First-principles data

Q: What does r²SCAN+rVV10 give for the point defect Cu(Al) in Ca4Al6O13 [I-43m, no. 217] (1-in-12 replacement)?
A: The substitution energy is 7.41 eV.

Task: estimate the r²SCAN result for the point defect Pt(Au) (10-fold site) in Au2CuSn [R3m, no. 160] (1-in-16 replacement).
Answer: substitution energy -0.57 eV

Task: estimate the r²SCAN+rVV10 result for the point defect Fe(Ti) in ZrTiTe4 [P2/m, no. 10] (1-in-4 replacement).
Answer: density of states within about 0.4 eV of the Fermi level 0.391 states/eV per atom, spin polarisation near the Fermi level 4.27 %, net spin moment of the cell 4.609 μB and largest spin moment on one atom 3.567 μB

Q: What does LDA give for the (100) surface of VMo4 [C2/m] (12.6 Å film) (remark: doubtful: it includes the strain energy of another functional's geometry)?
A: The surface energy is 3.26 J/m2.